{"compound": "Ba5Ru2O9(O2)", "space_group": "C2/c", "method": "r2SCAN", "magnetization M [μB per atom]": 0.0}
{"compound": "Ca2MnNb2O8", "space_group": "C2/c", "method": "r2SCAN+U", "magnetization M [μB per atom]": 0.0}
{"compound": "LiCo5F12", "space_group": "Cmmm", "method": "r2SCAN+U", "magnetization M [μB per atom]": 0.2}
{"compound": "MnTeF2", "space_group": "R-3m", "method": "r2SCAN+U+rVV10", "magnetization M [μB per atom]": 1.2}